| formula | space group | system | functional | remark | result |
|---|---|---|---|---|---|
| chalcopyrite CdGeAs2 | - | Ge 3d core electrons, reference: germanium, in space group 227 | DFT-r2SCAN | - | binding energy from the valence band top 29.78 eV; binding energy shift 0.42 eV; initial state part of the shift 0.41 eV; screening part of the shift 0.01 eV |
| NbOI2 | C2 | at 300 K | r2SCAN+rVV10 | - | median free path (heat carriers) 36 nm; median speed (heat carriers) 2.6 km/s; median lifetime (heat carriers) 16 ps |
| Dy3GaS6 | Cmc21, no. 36 | at 300 K | DFT-r2SCAN | - | lattice thermal conductivity 3.3 W/(m K); isotopically pure lattice thermal conductivity 3.3 W/(m K); lattice thermal conductivity in 100 nm grains 1.9 W/(m K); lattice thermal diffusivity 2.0 mm²/s; isochoric heat capacity 1.67 MJ/(m³ K); heat capacity weighted anharmonic linewidth percent of frequency 1.6 |
| triclinic SmBO3 | - | at 300 K | DFT-r2SCAN | - | lattice thermal conductivity 3.1 W/(m K); isotopically pure lattice thermal conductivity 3.1 W/(m K); lattice thermal conductivity in 100 nm grains 2.5 W/(m K); lattice thermal diffusivity 1.3 mm²/s; isochoric heat capacity 2.32 MJ/(m³ K); heat capacity weighted anharmonic linewidth percent of frequency 2.6 |
| ordered Hg0.5Cd0.5Te | Cm, no. 8 | p-type conduction | HSE06 + SOC | - | highest power factor over relaxation time (300 K) 4.4 ×10¹⁰ W/(m K² s); highest power factor over relaxation time (600 K) 13 ×10¹⁰ W/(m K² s); highest power factor over relaxation time (900 K) 24 ×10¹⁰ W/(m K² s) |
| β-RuP4 | P-1, no. 2 | mobile electrons | HSE06 + SOC | - | highest power factor over relaxation time (300 K) 17 ×10¹⁰ W/(m K² s); highest power factor over relaxation time (600 K) 38 ×10¹⁰ W/(m K² s); highest power factor over relaxation time (900 K) 53 ×10¹⁰ W/(m K² s) |
| In2Se3 | R-3c, no. 167 | at 600 K | r2SCAN+rVV10 | - | lattice thermal conductivity 1.1 W/(m K); isotopically pure lattice thermal conductivity 1.1 W/(m K); lattice thermal conductivity in 100 nm grains 0.93 W/(m K); lattice thermal diffusivity 0.69 mm²/s; isochoric heat capacity 1.61 MJ/(m³ K); heat capacity weighted anharmonic linewidth percent of frequency 7.1 |
| Li2PdO2 | Immm, no. 71 | at 600 K | DFT-r2SCAN | - | frequency below which heat is carried in 100 nm grains (50%) 119 cm-1; frequency below which heat is carried in 100 nm grains (90%) 260 cm-1 |
| Mn2Ge3O8 | C2/m, no. 12 | at 600 K | r2SCAN+U | - | lattice thermal conductivity within one 100 nm grain (a) 3.3 W/(m K); lattice thermal conductivity within one 100 nm grain (b) 4.5 W/(m K); lattice thermal conductivity within one 100 nm grain (c) 4.9 W/(m K) |
| 1T-ZrS2 | P-3m1, no. 164 | mobile electrons | PBEsol on HSE06 bands | - | density of states mass of all valleys at 300 K 2.1 m_e; effective density of states at 300 K 7.5 ×10¹⁹ per cm³; modelled Seebeck coefficient at 1e18 per cm3 at 300 K -530 μV/K; modelled highest power factor at 300 K 9.5 μW/(cm K²); electronic permittivity 8.20; static permittivity 37.3 |
| LaCuGa3 | I4mm, no. 107 | - | DFT-r2SCAN | - | root mean square Fermi speed 0.72 ×10⁶ m/s; coupling weighted logarithmic mean phonon energy 13 meV; coupling weighted root mean square phonon energy 15 meV; lambda times mean square phonon energy 95 meV²; phonon energy below which half of lambda lies 13 meV; highest phonon energy 29 meV |
| alpha-GaPO4 | P3121, no. 152 | - | DFT-r2SCAN | - | rms displacement along one axis at 298 K (Ga) 0.088 Å; rms displacement along one axis at 298 K (P) 0.085 Å; rms displacement along one axis at 298 K (O) 0.114 Å |
| RbO3 | P21/c, no. 14 | - | r2SCAN and HSE06 | - | static dielectric constant 5.3 |
| CaAsP | Pm, no. 6 | - | DFT-r2SCAN | without LO-TO splitting | highest zone-center phonon frequency 357 cm-1 |
| Bi3Mn4O12(NO3) | P312, no. 149 | - | r2SCAN+U+rVV10 | - | mean on site force constant (Bi) 201 N/m; mean on site force constant (Mn) 475 N/m; mean on site force constant (N) 906 N/m; mean on site force constant (O) 253 N/m |
| LaY3V4O16 | C222, no. 21 | - | DFT-r2SCAN | - | elastic constant (C44) 94.9 GPa; elastic constant (C55) 45.4 GPa; elastic constant (C66) 45.4 GPa |
| BaAu2GeS4 | I222 | at 600 K | r2SCAN+rVV10 | - | cubic forces at classical thermal displacements percent of harmonic 29; four phonon percent of heat carrying phonons scattering 20; tunnelling percent of conductivity 16 |
| Nb5N6 | P63/mcm | - | DFT-r2SCAN | - | rms displacement at 298 K (Nb, c) 0.053 Å; rms displacement at 298 K (Nb, perpendicular to c) 0.053 Å; rms displacement at 298 K (N, c) 0.060 Å; rms displacement at 298 K (N, perpendicular to c) 0.060 Å |
| BN | P-6m2, no. 187 | p-type conduction | HSE06 + SOC | - | Seebeck coefficient at 300 K (doping 1e+18 per cm³) 719 μV/K; Seebeck coefficient at 300 K (doping 1e+19 per cm³) 521 μV/K; Seebeck coefficient at 300 K (doping 1e+20 per cm³) 322 μV/K; Seebeck coefficient at 300 K (doping 1e+21 per cm³) 121 μV/K |
| Cd2Ru2O7 | Fd-3m | - | DFT-r2SCAN | - | formation energy -1.21 eV/atom |
| LaAlTe3 | C2/m, no. 12 | at 300 K | r2SCAN+rVV10 | - | cubic forces at classical thermal displacements percent of harmonic 18; four phonon percent of heat carrying phonons scattering 6; tunnelling percent of conductivity 8 |
| CaSnTeO6 | P-31c, no. 163 | - | DFT-r2SCAN | without LO-TO splitting | highest zone-center phonon frequency 701 cm-1 |
| BeCdSi2P4 | I-4 | at 300 K | DFT-r2SCAN | - | lattice thermal conductivity (a) 21 W/(m K); lattice thermal conductivity (b) 21 W/(m K); lattice thermal conductivity (c) 20 W/(m K) |
| Pt2Al3 | P-3m1, no. 164 | - | PBEsol + SOC | - | resistivity rise at 300 K 0.39 % per K; resistivity at 77 K 0.93 μΩ cm; resistivity of 8nm wire along best of three axes at 300 K 21 μΩ cm; current weighted mean free path at 300 K 26 nm; Drude lifetime at 300 K 26 fs; electronic thermal conductivity by Wiedemann Franz at 300 K 110 W/(m K) |